We ran HSE06-D3(BJ)//r2SCAN+rVV10 on the reaction Ti(HCOO)3* + F* + HCOOH(g) → Ti(HCOO)4* + HF(g) at a top Ti atom (originally bonded to 4 O and 2 F) on fluorinated anatase TiO2(101), with 10.3 F per nm² (1.16 nm² cell) (remark: not checked against measurements) and found that its ΔE_rxn for the ligand-uptake step is 0.27 eV.
We ran r2SCAN on r2SCAN+rVV10 geometries on an N atom (in C4H12HfN2; bonded to 2 C and Hf) of the adsorbed product of the step Hf(NMe2)3* → Hf(NMe2)2* + NMe2* (earlier: Hf(NMe2)4 dissociates at its bond to NMe2) on bare TiN(100) (coverage 0.86 per nm²) (remark: the program warned about the relaxation's electronic state; the product may have lower forms) and found that its ground-state Bader charge of N is -1.30 e.
We ran r2SCAN+rVV10 on Cd-doped wurtzite ZnS with Cd on 4.17% of cation sites (relaxed lattice parameters and positions (zero stress), one Zn₄₆Cd₂S₄₈ SQS, no configurational averaging) and found that its mean atomic charge of Zn from Bader analysis is 0.97 e, its mean atomic charge of Cd from Bader analysis is 0.93 e and its mean atomic charge of S from Bader analysis is -0.97 e.
When an O atom (bonded to 2 In and 1 Ga; 2.85 Å from the defect) at interstitial H (charge -1; as H on metal; nearest metals In at 1.8 Å, In at 2.0 Å, Ga at 2.4 Å, Ga at 3.3 Å and Ga at 3.6 Å) in amorphous oxide of In and Ga in the atomic ratio 2:1 is calculated with LAK on r2SCAN geometries (remark: such values missed their lab check; a learned potential made the glass; usually not the lowest form at this charge), the NQCC C_Q for ¹⁷O is 4.89 MHz.
When Sb on B's site in cubic BAs [F-43m] (net spin 0 μB at charge +2 and 1 μB at charge +1) is calculated with DD-r2SCAN (remark: such values missed their lab check), the emission linewidth at 0 K for electron capture by the +2 charge state is 0.12 eV and the FWHM at 0 K of the luminescence from hole capture by a centre of charge +1 is 0.13 eV.
When HCl-mediated Ga–Sb bond scission in the GaSb model cluster GaCl₂(H₂O)-SbH₂ in water (3 further explicit waters, etchant at 1 mol/L, its parts already together, a second alternative to the lowest path found, a path on which the metal first binds the new group) is calculated with ωB97M-V/C-PCM//B3LYP-D4 (remark: this method missed its lab check; the vibrations don't confirm a saddle; the metal has fewer neighbors than in many solids, so may react far more easily than its film; the metal may hold too few waters; ωB97M-V's barriers on metals are below measured ones), the activation free energy at 25 °C (largest rise from the reactants or any earlier minimum) is 84.3 kJ mol⁻¹.
When 3/4-ML F-covered GaN(0001) (ML = one F per top Ga) after uptake of 7.6 HF per nm² (simulation cell with a 1.05 nm² cross-section parallel to the surface) is calculated with HSE06//r2SCAN+rVV10 (remark: a rebuilt layer, which a real surface needn't reach; the polar slab has an unscreened field), the valence band edge of the top half of the slab, referenced to the vacuum level is -8.57 eV and the LUMO energy of the top half of the slab with respect to the vacuum level is -4.46 eV.
When Hf(NEtMe)4 adsorbed on bare MgO(100) (molecularly adsorbed at 0.71 per nm²) is calculated with r2SCAN+rVV10, the substrate deformation energy E_def,sub is 0.80 eV, the E_def(adsorbate) is 1.61 eV, the ΔE_int of the deformed adsorbate and slab is -4.14 eV and the ΔEc,nl on adsorption (nonlocal dispersion term) is -1.06 eV.
When an O atom (bonded to 3 In and 1 Ga at 1.87 to 2.28 Å) in amorphous In-Ga oxide (In:Ga = 1:2) (defect-free, quenched sample 5) is calculated with r2SCAN (remark: such values missed their lab check; a learned potential made the glass), the NQCC C_Q for ¹⁷O is 2.66 MHz and the EFG asymmetry parameter η is 0.76.
When a surface Ta atom (bonded to 10 Ta, and to O of the adsorbate; 0.1 Å above the adsorbate-free surface's top heavy atom; one of 7 alike) beside reacted RuO4 (split into ORu (on Ta) and 3 × O (on Ta)) on pristine tantalum (110) substrate (surface coverage 0.81 nm⁻²) is calculated with RPBE ΔSCF on r2SCAN+rVV10 geometries (remark: its lab check passed, but had no case like this; other products may be lower), the Ta 4f7/2 binding energy (referenced to the Fermi level, calibrated to one measured line) is 22.25 eV and the tantalum 4f7/2 core-electron binding energy shift (ΔCEBE) from the same level in the substrate is 0.68 eV.
When the band of the Hf-Cl stretch of Cl bonded to Hf (2 modes per cell) at the reacting site after the step O-H* + HfCl4 → O-HfCl3* + HCl on trimethylsilylated α-cristobalite SiO₂(101) (2.4 OSiMe3/nm², 2.4 OH/nm²) (cell covering 1.6 square nanometres) is calculated with PBEsol (remark: such values missed their lab check in r2SCAN+rVV10; one of several forms of this termination; the product may have lower forms; less sure, as it couples to atoms that were held), the ω_harm (intensity-weighted mean) is 380 cm^-1.
We ran DD-RSH-CAM on a copper atom occupying an aluminum lattice site in AlSb (remark: may be too deep; this method missed its lab check on levels) and found that its zero-phonon line (ZPL) for electron capture at q = -1 is 1.13 eV, its relaxation energy for electron capture in charge state -1 is 0.12 eV, its mean phonon energy Eph for capture of an electron by the -1 charge state is 32 meV, its HR factor S, lower limit (e⁻ capture, charge state -1) is 3.8, its classical ΔEb for nonradiative electron capture at charge -1 is 2.13 eV and its free-to-bound emission peak (radiative electron capture, initial q = -1) is 1.01 eV.